First-principles data

crystal & case & method & remark & result \\
\hline
Ga dangling bond (backed by two As and one O) with added OH near the interface of Al2O3 on Ga-terminated GaAs(001) & distance into GaAs from interface 1: 0.7 Å (upper cation-terminated (001) face of GaAs, Al$_{2}$O$_{3}$ overlayer) & r²SCAN & one site in one model; the site was built around H, so may be tight; a lower structure may be missing; the passivant also bonds to other atoms; its depth differs with its charge; not checked against measurements & E$_{B}$ vs. free OH radical, positive if bound, constant charge 0 4.86 eV; binding energy (positive if bound) relative to a free OH radical, Fermi level at the VBM of GaAs 4.09 eV; binding energy (positive if bound) relative to a free OH radical, Fermi level at mid-gap of GaAs 4.51 eV; binding energy (positive if bound) relative to a free OH radical, Fermi level at the CBM of GaAs 4.86 eV \\
Si dangling bond with three N back-bonds and added OH near the Si$_{3}$N$_{4}$ interface on the polar faces of Al$_{0.25}$Ga$_{0.75}$N & 1.0 Å inside the a-Si$_{3}$N$_{4}$ layer, measured from interface 2 with the N-face (000$\bar{1}$) of Al$_{0.25}$Ga$_{0.75}$N & r²SCAN & one site in one model; the site was built around H, so may be tight; a lower structure may be missing; not checked against measurements & E$_{B}$ vs. free OH radical, positive if bound, constant charge 0 5.65 eV; binding energy (positive if bound) relative to a free OH radical, Fermi level at the VBM of Al$_{0.25}$Ga$_{0.75}$N 3.11 eV; binding energy (positive if bound) relative to a free OH radical, Fermi level at mid-gap of Al$_{0.25}$Ga$_{0.75}$N 4.56 eV; binding energy (positive if bound) relative to a free OH radical, Fermi level at the CBM of Al$_{0.25}$Ga$_{0.75}$N 5.65 eV \\
In dangling bond (backed by two P and one O) with added OH near the interface of Al2O3 on In-terminated InP(001) & InP side of interface 2 with Al$_{2}$O$_{3}$ (lower InP(001) face, cation-terminated), distance 0.3 Å & HSE06 & one site in one model; the defect moves or rebonds away from this site; the site was built around H, so may be tight; a lower structure may be missing; the passivant also bonds to other atoms; not checked against measurements & binding energy (positive if bound) relative to a free OH radical, Fermi level at the VBM of InP 2.51 eV; binding energy (positive if bound) relative to a free OH radical, Fermi level at mid-gap of InP 3.18 eV; binding energy (positive if bound) relative to a free OH radical, Fermi level at the CBM of InP 3.84 eV \\
SiO$_{2}$ on fully strained Si$_{0.75}$Ge$_{0.25}$(110) (a$_{∥}$ = a_Si) & Si dangling bond (backed by three Si, a centre of the Pb family) with added OH near the interface, z = 1.0 Å into Si$_{0.75}$Ge$_{0.25}$, with z = 0 at interface 1 & r²SCAN & one site in one model; the site was built around H, so may be tight; a lower structure may be missing; its depth differs with its charge; not checked against measurements & E$_{B}$ vs. free OH radical, positive if bound, constant charge 0 4.66 eV; binding energy (positive if bound) relative to a free OH radical, Fermi level at the VBM of Si$_{0.75}$Ge$_{0.25}$ 4.66 eV; binding energy (positive if bound) relative to a free OH radical, Fermi level at mid-gap of Si$_{0.75}$Ge$_{0.25}$ 4.66 eV; binding energy (positive if bound) relative to a free OH radical, Fermi level at the CBM of Si$_{0.75}$Ge$_{0.25}$ 4.52 eV \\